DFT results

Q: What does r2SCAN+rVV10 shifted to the HSE06 gap give for C₁₀H₁₇BN₄O₅ (P2₁, no. 4)?
A: The refractive index along the b axis at 589 nm is 1.59, the n (λ = 589 nm, E at 34° to c) is 1.69 and the RI at 589 nm (vibration direction 38° from a) is 1.80.

Q: What does r2SCAN+rVV10 shifted to the HSE06 gap give for Ba₂MnAs₂ (barium manganese arsenide) (Ibam, no. 72)?
A: The refractive index na at 589 nm is 3.33, the refractive index along the b axis at 589 nm is 3.28 and the nc(589 nm) is 4.02.